Computed values

a free-standing (101) film of 8 cation layers cut from polar orthorhombic (Pca21) Hf0.5Zr0.5O2 (polar axis c, Hf and Zr in alternate planes, at +1.5% biaxial strain, with 1 × (OH⁻ added on the positive face and H⁺ added on the negative face) per 38 Å² cell) was studied in HSE06 on r2SCAN+rVV10 geometries (remark: not checked against measurements; sensitive to the arrangement of H), where its electron potential energy in vacuum outside the positive polar surface minus that outside the negative one equals 1.75 eV.

a substrate-free HfO2 film with a thickness of 6 cation layers, cut parallel to the (001) plane of the polar Pca21 crystal (polar axis c, each side gains 2 HF for every 26 Å² cell, face names follow the film's polarization when cut) was studied in LDA on r2SCAN+rVV10 geometries (remark: not checked against measurements; the film left that phase as it relaxed, and what it became depends on the search; sensitive to the arrangement of H), where its electron potential energy in vacuum outside the positive polar surface minus that outside the negative one equals 0.00 eV.

Within HSE06 on r2SCAN+rVV10 geometries, a substrate-free ZrO2 film with a thickness of 5 cation layers, cut parallel to the (101) plane of the polar Pca21 crystal (polar axis ∥ c, adsorbate-free) (remark: not checked against measurements; it may have no barrier to the lower form; only metastable) is found to have an electron potential energy in vacuum outside the positive polar surface minus that outside the negative one of -1.51 eV.

Within r2SCAN on r2SCAN+rVV10 geometries, an unsupported w-ZnO(0001) film (P6_3mc, 6 cation layers) (2×2 supercell, 3 NH2⁻ adsorbed on the positive surface and as many H⁺ on the negative surface per 36 Å² cell) (remark: not checked against measurements; the relaxation didn't fully converge; unsure, as the film's gap is nearly or fully closed in r2SCAN+rVV10; sensitive to the arrangement of H) is found to have an electron potential energy in vacuum outside the positive polar surface minus that outside the negative one of 2.57 eV.